{"compound": "Ca2PtSi2", "space_group": "P4/mbm", "method": "r2SCAN", "lightness (L*)": 69, "color coordinate a*": 1, "colour coordinate b*": -3, "chroma C*": 4}
{"compound": "RbTl(SH)2", "space_group": "I4/m", "method": "r2SCAN", "occupied H 1s band center relative to the valence band maximum [eV]": -4.51, "sulfur 3p occupation number per atom": 4.8, "occupied S 3p band center relative to the valence band maximum [eV]": -1.73}
{"compound": "Mg6In5Bi", "space_group": "Immm", "method": "r2SCAN", "D(EF) [per eV per atom]": 0.36}
{"compound": "RbTbTe2", "space_group": "R-3m", "method": "r2SCAN+rVV10 shifted to the HSE06 gap", "remark": "4f levels left out", "computed absorption onset relative to the band gap [eV]": 0.99, "direct-transition absorption onset at α = 10 × 10⁴ cm⁻¹ [eV]": 2.96, "589 nm absorption coefficient due to k-conserving transitions [per μm]": 0.00, "limiting efficiency of a 0.5-micrometre-thick solar cell based on the direct absorption spectrum [%]": 3.4}
{"compound": "La2NiO3F2", "space_group": "Cccm", "method": "r2SCAN+U", "unsigned quadrupole coupling constant (QCC) of Ni [MHz]": 43.2, "highest ν_NQR(Ni) [MHz]": 21.6, "Vzz at the F nucleus [×10²¹ V/m²]": 3.42, "fluorine electric field gradient (EFG) asymmetry parameter": 0.64}
{"compound": "Ba3Pd2Zn4", "space_group": "C2/m", "method": "r2SCAN", "barium 5p occupation number per atom": 6.0, "band center ε_5p − EF of occupied Ba states [eV]": -13.94, "palladium 4d occupation number per atom": 9.7, "band center ε_4d − EF of occupied Pd states [eV]": -2.81, "zinc 3d occupation number per atom": 10, "band center ε_3d − EF of occupied Zn states [eV]": -7.47}
{"compound": "Na4RaBr6", "space_group": "Cmcm", "method": "r2SCAN+rVV10", "convex hull distance ΔE_hull [meV/atom]": 26, "cohesive energy (E_coh) [eV per atom]": 3.34, "theoretical density [g/cm^3]": 4.16, "heat of formation with spin-orbit effects included [eV per atom]": -1.965}
{"compound": "Ca4SbPO", "space_group": "I4mm", "method": "r2SCAN", "me* (∥ ab) [m_e]": 0.23, "electron effective mass along c [m_e]": 1.1}